Ca3PCl3 perovskite, neutral chlorine vacancy (V_{Cl}), 28-atom cell, from the pure elements by DFT (PBE) → defect formation energy 4.44 eV
orthorhombic Mg3ZnO4 (Cmmm, orthorhombic), neutral zinc antisite on the magnesium site (Zn_{Mg}) (site 2 of 2), 32-atom cell, from the pure elements by vdW-DF-cx (remark: doubtful: it includes the strain energy of another functional's geometry) → defect formation energy 2.74 eV